1. F6TaTl [No. 166]: r2SCAN+rVV10 calculated band gap 6.34 eV
2. Li2O3Si [No. 36], under uniaxial strain of +1.2% in the [010] direction: HSE06@PBE calculated band gap 7.02 eV
3. B2NiO4 [No. 15], ↑↑↓↓ spin order: r2SCAN calculated band gap 2.76 eV
4. CaO8P2Ti [No. 12], ε_biax = +2.4% in the (100) plane: WC calculated band gap 2.36 eV